formula  case  theory  remark  core-level Zn 2p binding-energy shift (relative to its element's mean in the defect-free film) [eV]
reduced-density amorphous InGaZnO4 (ρ = 4.75 g cm⁻³)  Zn atom (neighbours O at 1.92, 1.97 and 2.00 Å; H at 1.65 Å; nearest metal Zn at 2.78 Å; 1.65 Å from the defect) at an O vacancy holding two H (charge 0; as two H on metals; the missing O was bonded to 1 Ga and 2 Zn; nearest metals Ga at 1.8 Å, Zn at 2.0 Å, Zn at 2.8 Å, In at 2.9 Å and Ga at 3.7 Å)  HSE06 ΔSCF on r²SCAN geometries  not checked against measurements; a learned potential made the glass  0.16